Simulation summary

crystal	case	theory	remark	⁹¹Zr dipolar hyperfine term T (A∥ = a_iso + 2T) [MHz]
monoclinic ZrO2	chlorine dopant on an oxygen site neighboring a fluorine dopant on an oxygen site (ClO–FO), charge +1, spin 1/2, on the O site with 3 Zr at a mean 2.09 Å and the O site with 3 Zr at a mean 2.09 Å, about C1 symmetry, nucleus: Zr with 5 O at 2.11 to 2.21 Å, 1 F at 2.30 Å and 1 Cl at 2.45 Å, with the most spin	r²SCAN on HSE06 geometries	hardly checked against measurements for such a metal; the orbital term is left out, and may be large; the isotropic part lacks core polarization; in a test radical the isotropic part was over 25% off the all-electron value	10.6